Computed values

| Compound | Symmetry | Theory | Remark | Formation enthalpy [eV/atom] |
|---|---|---|---|---|
| ordered GaTe0.5Se0.5 | P-6m2 | SCAN+rVV10 | - | -0.4 |
| In2CoNiBi2 | R3m | DFT (r2SCAN) | - | 0.1 |
| Au3Cu2 | R-3m | vdW-DF3-opt1 | doubtful: it includes the strain energy of another functional's geometry | 0.0 |
| RuGaF6 | R-3 | DFT (LDA) | doubtful: it includes the strain energy of another functional's geometry | -2.2 |
| Cr3HfCN3 | P4/mmm | DFT (r2SCAN) | - | -0.8 |
| SnC | P3m1 | PET-OMat-S (machine-learned potential) | - | 1.2 |
| TiRuRhAl | F-43m | MS1 | - | -1.1 |
| TiTaMn4 | P-3m1 | DFT (r2SCAN) | doubtful: it includes the strain energy of another functional's geometry | 0.0 |
| ReFe | C2/m | DFT (PBEsol) | - | 0.0 |
| Au6PbBi | Pmm2 | hybrid DFT (HSE06) | - | 0.0 |
| Au5Zn4Pb | P4/mmm | WC | doubtful: it includes the strain energy of another functional's geometry | -0.2 |
| PdAu5Zn4 | Cmmm | r2SCAN+rVV10 | - | -0.3 |
| Mn7Ni3 | C2/m | hybrid DFT (HSE06) | not the ground state; doubtful: it includes the strain energy of another functional's geometry | 0.7 |
| Ni3AgCu2Sn2 | R3m | hybrid DFT (HSE06) | doubtful: it includes the strain energy of another functional's geometry | 0.0 |
| Ni2Cu7 | Immm | DFT (PBEsol) | - | 0.0 |
| LuCuSb2 | P4/nmm | DFT (PBEsol) | - | -0.5 |